Calculated properties

When V on In's site in ZnInGaO4 (R3m) (ordered model, charge +1, 1 unpaired electron, no free-carrier scattering, averaged over directions) is calculated with r2SCAN + T-matrix and Boltzmann transport (remark: this method missed its lab check on dopants that give free carriers; the defect's scattering is probably a little low; leaves out scattering by the defect's spin or reorientation; the change in the bonds probably reaches beyond the atoms calculated; the real, disordered material conducts heat much less well), the lattice thermal conductivity at 300 K for a defect concentration of 1 × 10¹⁷ cm⁻³ is 24.0 W/m-K, the κL at 300 K with 1 × 10¹⁸ defects/cm³ is 23.9 W/m-K, the κph (T = 300 K, n_def = 1 × 10¹⁹ cm⁻³) is 23.4 W/m-K, the lattice thermal conductivity κL (300 K, 1e20 defects/cm³) is 20.1 W/m-K and the phononic thermal conductivity at 300 K with 1 × 10²¹ defects per cubic centimetre is 12.4 W/m-K.

When a shorted capacitor of wurtzite AlN (0001) between Pt(111) electrodes (8 cation planes thick, fcc Pt strained to fit the film, abrupt single-domain model, with 1/3 N removed and 1/3 O added for each outermost cation at its top interface, polarized toward the top interface) is calculated with PBEsol on r2SCAN+rVV10 geometries (remark: not checked against measurements; an electrode reconstructed; an electrode reconstructed in the reference capacitor), the shift in the top-electrode electron injection barrier, referenced to the stoichiometric interface is -0.70 eV.

We ran optB88-vdW//rev-vdW-DF2 on the reaction CH3OH* → CH3O* + H* on Ru(10-15) precovered with 2.2 tmm per nm² (1.35 nm² cell, tmm: trimethylenemethane) (remark: the same calculation in rev-vdW-DF2 missed its lab check on clean surfaces' barriers; the layer has a lower arrangement that the search missed; counts from the reactant's rearranged layer; the top may be too high, as its layer is in a higher form than the reactant's; the search may have missed a lower arrangement of the layer; any barrier to entering the layer is left out) and found that its ETS relative to the gas-phase reactant is -0.38 eV.

When a Ga atom (bonded to 5 O; 3.89 Å from the defect) at an O vacancy (charge 0; the missing O was bonded to 2 Ga and 1 Zn; nearest metals Ga at 1.6 Å, Ga at 1.7 Å, Zn at 2.6 Å, Ga at 3.0 Å and Ga at 3.3 Å) in amorphous Ga-Zn oxide (Ga:Zn = 5:1) is calculated with r2SCAN meta-GGA (remark: such values missed their lab check; a learned potential made the glass), the ⁷¹Ga quadrupole coupling constant (C_Q) is -5.7 MHz and the EFG asymmetry parameter η is 0.61.

When a single Na adatom on the Rh(110) surface is calculated with transition-state theory on RPBE with PBEsol's prefactor (remark: the same calculation in r2SCAN+rVV10 missed its lab check on barriers), the adatom hop rate per path along the second-easiest diffusion direction at 25 °C is 200000 s⁻¹, the adatom hop rate per path along the second-easiest diffusion direction at 100 °C is 5.6e+06 s⁻¹, the adatom hop rate per path along the second-easiest diffusion direction at 250 °C is 2.4e+08 s⁻¹ and the adatom hop rate per path along the second-easiest diffusion direction at 400 °C is 2e+09 s⁻¹.

When F migration by the interstitial mechanism in TaB2 (P6/mmm) (in the slowest direction, along [001]) is calculated with RPBE + harmonic transition-state theory on rescaled r2SCAN geometries and vibrations (remark: not checked against measurements; the real crystal is probably full of vacancies, unlike this ideal one; most of the impurity would be trapped at vacancies, so a measured diffusivity would be lower), the log10 of the diffusion coefficient in m²/s at 100 °C is -19.9, the log10 of the diffusion coefficient in m²/s at 400 °C is -13.6, the log10 of the diffusion coefficient in m²/s at 800 °C is -10.7, the activation energy for diffusion from the Arrhenius slope at 400 °C is 1.05 eV and the base-10 logarithm of the Arrhenius prefactor for diffusion in m²/s at 400 °C is -5.7.

When oxygen vacancy in amorphous indium–tin–zinc oxide (In:Sn:Zn atomic ratio 1:1:1) (mean over 3 sites with 2 In + 1 Sn + 1 Zn around the O site, Fermi level at the conduction band minimum, against ½O2) is calculated with HSE06 hybrid DFT (remark: a learned potential made the glass; not checked against measurements), the defect formation energy E^f[X^q] for q = +2 is 2.94 eV.

When cation–anion codoped Pca2₁ HfO₂ (Y on 3.12% of cation sites, H on 1.56% of anion sites) (stress-free, one quasi-random Hf31YO63H cell, uniform polarization reversal through the tetragonal structure) is calculated with DFT (PBEsol) (remark: the same calculation in r2SCAN+rVV10 missed its lab check; real films switch at far lower fields), the intrinsic coercive field for forward switching, from the steepest slope of the energy path is 16.6 MV/cm and the intrinsic coercive field from the maximum slope of the switching path, backward is 16.3 MV/cm.